compound  space group  case  functional  remark  heat of formation [eV per atom]  expt.
BaGeAsP  I212121  -  PBEsol+D3(BJ)  -  -0.64  -
intermetallic Ni2CuAg5Al2  Pm  -  DFT (PBEsol)  -  0.10  -
intermetallic Ag4CuNi4  C2/m  -  DFT (r2SCAN)  -  0.16  -
Cu3AgGa2Al2Te8  C2  -  DFT (r2SCAN)  -  -0.37  -
Ti4GaC2As  P-6m2  -  DFT (PBEsol)  -  -0.90  -
intermetallic SrZnGa2Sn  Imm2  -  DFT (r2SCAN)  -  -0.41  -
NbSeTe  R3m  -  MS-B86bl  doubtful: it includes the strain energy of another functional's geometry  -0.62  -
In6AlAs6Sb  R3m  -  MS2  doubtful: it includes the strain energy of another functional's geometry  -0.22  -
In2Ga2N3As  Cm  -  DFT (r2SCAN)  -  -0.11  -
Y2Pd5Si2  P4/mmm  -  MS-PBEl  doubtful: it includes the strain energy of another functional's geometry  -0.97  -
Y6Ni2Li3CuAl6  P-6  -  DFT (r2SCAN)  doubtful: it includes the strain energy of another functional's geometry  -0.38  -
niobium tungsten silicide (Nb2WSi2)  P4/mbm  -  hybrid DFT (HSE06)  doubtful: it includes the strain energy of another functional's geometry  -0.58  -
Y2Cu3AlGa  Cm  -  DFT (r2SCAN)  -  -0.41  -
VMoP2  P-3m1  -  AM05  doubtful: it includes the strain energy of another functional's geometry  -0.83  -
intermetallic CoNi2Sn4  C2/m  -  mBEEF  doubtful: it includes the strain energy of another functional's geometry  -0.19  -
Ga5Al7  C2/m  -  DFT (PBEsol)  -  0.02  -
Ta3Mo3C4N2  P2  -  PET-OMAD-S (machine-learned potential)  -  -0.59  -
manganese zinc nitride (Mn4ZnN3)  P63/mmc  -  MACE-MPA-0 (machine-learned potential)  -  -0.27  -
gallium aluminum arsenide (Ga2AlAs3)  P31m  -  GAM  doubtful: it includes the strain energy of another functional's geometry  -0.12  -
Al5As2P2Sb  Imm2  -  DFT (PBEsol)  -  -0.40  -
intermetallic TiTa2Ru4Al  R-3m  -  DFT (PBEsol)  -  -0.63  -
NbPd8  I4/mmm  -  SevenNet-l3i5 (machine-learned potential)  -  -0.30  -
Rb4GeO4  P-1  -  DFT (r2SCAN)  -  -1.79  -
barium gold phosphide (Ba2AuP)  R-3m  -  r2SCAN+D3(BJ)  doubtful: it includes the strain energy of another functional's geometry  -1.02  -
intermetallic Cr3Ni12Zn  P4/mmm  -  DFT (r2SCAN)  -  -0.01  -
Sn4SO2Se3Te2  Pm  -  r2SCAN+rVV10  -  -0.54  -
ZrSiP2  Pm  -  PET-OMat-S (machine-learned potential)  -  -0.76  -
Na2ZnPH  P21/m  -  r2SCAN+D3(BJ)-ATM  -  -0.44  -
MgZn2Se2Te  Imm2  -  hybrid DFT (HSE06)  -  -0.92  -
WSnS2Te2  Cm  free-standing 2D crystal, 1L nanosheet  rVV10  -  -0.04  -
β-LiSn  I41/amd  -  PET-MAD-S 1.6 (machine-learned potential)  -  -0.34  LiSn (ζ): formation enthalpy = -70.2 kJ/mol
barium calcium ruthenium oxide (BaCa3Ru4O12)  Pm  -  SevenNet-0 (machine-learned potential)  -  -1.79  -